Task: estimate the DFT (PBEsol) result for Al_Hg (site 4 of 4) in monoclinic Hg₄Zn₃Te₇ (Cm) (1 in 12) (remark: doubtful).
Answer: energy of substitution -0.08 eV

Q: What does HISS give for a (001) film of CoRh₂Te₄ (about 12 Å thick (on the ordered crystal's own axes), with Se for the outermost Te) (remark: doubtful: this k-mesh is coarse for a metal)?
A: The electron work function is 5.25 eV.

Q: What does PBEsol+SOC give for PtNiC6N6 (Fm-3m)?
A: The maximum atom-resolved spin moment is 1.573 μB and the magnitude of the largest atomic orbital magnetic moment is 0.113 μB.

Task: estimate the mBEEF result for v_In× (site 7 of 8) in trigonal In₈TeS₂Se₅ (P3m1) (48-atom cell, from the pure elements) (remark: doubtful: it includes the strain energy of another functional's geometry).
Answer: ΔE_f 2.90 eV

Task: estimate the optPBE-vdW result for the L12 TaRh₃(111) surface (6.7 Å film).
Answer: electron work function 5.20 eV

Task: estimate the HSE06 hybrid DFT result for tetragonal Ge (I4/mmm).
Answer: computed electronic band gap 0.00 eV

Task: estimate the r²SCAN+D3(BJ)-ATM result for tetragonal HfMoO₄ (I4₁/amd).
Answer: electron band mass 1.02 m_e

Q: What does HSE06 hybrid DFT give for the rhombohedral BaSrTe₂(101̄0) surface (R3̄m) (8.3 Å film)?
A: The mean nearest-neighbour (NN) spacing is 3.224 Å, the film thickness (nucleus to nucleus) is 7.990 Å and the minimum atomic pair distance r_min is 3.052 Å.

Q: What does EAM (force field) give for tetragonal Ta₅WAu₂ (P4̄m2)?
A: The volume is 18.5 A^3/atom.

Q: What does r2SCAN meta-GGA give for monoclinic Pb₃ZrTiSnO₉ (Cm)?
A: The formation energy is -2.32 eV/atom.

Task: estimate the r²SCAN+SOC result for the hexagonal TaW₂MoP₄(112̄0) surface (P6̄m2) (4.8 Å film).
Answer: electron work function 4.59 eV

Task: estimate the HSE12 result for the (101) surface of Ca3Ga2O6 (I4/mmm) (3.7 Å film).
Answer: computed minimum vertical band gap 4.173 eV

Task: estimate the HSE06 hybrid DFT result for v_O× (next to 2 Cd and 4 Mg) in orthorhombic MgCdO₂ (Pmmn) (32-atom cell).
Answer: computed maximum gap around the Fermi energy 2.116 eV and computed energy gap between occupied and unoccupied states 2.116 eV

Task: estimate the DFT (PBEsol) result for triclinic AgAu₇Sn₈Sb₈ (P1) (remark: doubtful: the cell and its end members may not have kept one structure).
Answer: formation energy referenced to the Pbca phases of AuSnSb and AgSnSb 3.528 meV per atom

Task: estimate the r²SCAN+D3(BJ) result for tetragonal Nb₂MoRu₉ (P4/mmm).
Answer: average DOS within approximately ±0.4 eV of the Fermi level 1.006 states/eV per atom

Q: What does r²SCAN+D3(BJ)-ATM give for the hexagonal RhZn₂Al₆(101̄0) surface (P6̄2m) (6.1 Å film)?
A: The electron work function is 4.51 eV.

Task: estimate the HSE06 hybrid DFT result for monoclinic Cd₄HgS₂Se₃ (Cm).
Answer: computed electronic band gap 1.02 eV

Task: estimate the MS0 result for rhombohedral BiSbSeTe₂ (R3̄m) (remark: doubtful: it includes the strain energy of another functional's geometry).
Answer: formation energy -0.19 eV/atom

Task: estimate the r2SCAN meta-GGA result for the rock-salt AmP(110) surface (11.9 Å film).
Answer: surface energy 1.31 J m-2

Task: estimate the WC result for Y_Ba in rhombohedral Ba₂LaTaO₆ (R3̄) (7.14% Y).
Answer: computed maximum gap around the Fermi energy 3.653 eV and computed energy gap between occupied and unoccupied states 0.000 eV

Q: What does SevenNet-0 (machine-learned potential) give for a neutral Ni vacancy (next to 4 Fe, 4 Ni and 4 Pt) in Fe2Pt2PdNi3 (P4mm) (32-atom cell, from the pure elements)?
A: The ΔE_f is 0.94 eV.

Q: What does mBEEF give for the (010) surface of AgInTiS3 (Cmcm) (15.1 Å film) (remark: doubtful: it includes the strain energy of another functional's geometry)?
A: The surface energy is 0.40 J m-2.

Task: estimate the HSE06 hybrid DFT result for Al_Zn in monoclinic Sr₂ZnNSb (P2₁/m) (1 in 8) (remark: doubtful: a hybrid seldom loses a moment, so this one has probably kept a false state from its start).
Answer: computed maximum gap around the Fermi energy 0.870 eV, computed energy gap between occupied and unoccupied states 0.000 eV, net magnetic moment of the simulation cell (spin only) 0.000 μB and maximum atom-resolved spin moment 0.000 μB

Q: What does r2SCAN meta-GGA give for Se_Cl in a sheet of RuTlOCl₄ (1 in 16)?
A: The average DOS within approximately ±0.4 eV of the Fermi level is 0.349 states/eV per atom.

Task: estimate the HSE06 hybrid DFT result for monoclinic ZrTi₂Pd₃GeSi₂ (Cm).
Answer: computed electronic band gap 1.02 eV

Q: What does r²SCAN-L give for the tetragonal Rh₄NiIn₅(101) surface (P4/mmm) (9.2 Å film)?
A: The electron work function is 3.91 eV.

Q: What does PET-OMat-S (machine-learned potential) give for tetragonal La₂RhCo₃As₄ (P4̄m2)?
A: The bulk elastic modulus is 120 GPa.

Task: estimate the MN15 result for a neutral K vacancy (site 1 of 2) in KFeSSe (P2) (48-atom cell) (remark: doubtful: the k-mesh, or the interpolation on it, may be too coarse).
Answer: computed maximum gap around the Fermi energy 1.880 eV and net magnetic moment of the simulation cell (spin only) 1 μB

Q: What does r2SCAN meta-GGA give for Sn_In in rhombohedral BaCa₂Mg₂In₂ (R3̄m) (1 in 8)?
A: The average DOS within approximately ±0.4 eV of the Fermi level is 0.449 states/eV per atom.

Task: estimate the r²SCAN+rVV10 result for Pd substituting for Cu (next to 4 Al and 8 Cu) in Cu5Al4 (I4/mmm) (1 in 15).
Answer: energy of substitution -1.28 eV

Task: estimate the PET-OMAD-S (machine-learned potential) result for Ga_Al in MoSi2-type Au₂Al (1 in 16).
Answer: energy of substitution 0.72 eV

Task: estimate the PBEsol+DMFT result for the triclinic CuZn₂P₂O₈(001) surface (P1̄) (18.4 Å film).
Answer: largest local d moment surviving at long times in the paramagnet 0.870 μB and largest instantaneous d-shell magnetic moment 0.942 μB